DFT results

Formula, Symmetry, Theory, Drude plasma energy (maximum over directions) [eV], Plasma frequency ratio (largest/intermediate)
NdRh3B2, P6/mmm, r2SCAN+rVV10, 7.21, 2.3
Y3ThIrBr5, #8, r2SCAN+rVV10, 2.28, 4.1
NaLaRhH6, #131, r2SCAN+rVV10, 3.17, 3.7
KMo3Te9, #8, r2SCAN+rVV10, 3.45, 4.4
Zr3PdN, #140, r2SCAN+rVV10, 3.68, 1.4
TaNb2Te4, #11, r2SCAN+rVV10, 2.88, 4.1
Pr2Rh2Cd, P4/mbm, r2SCAN+rVV10, 3.76, 1.7
Sc4ZrRe2C7, #65, r2SCAN+rVV10, 3.50, 1.1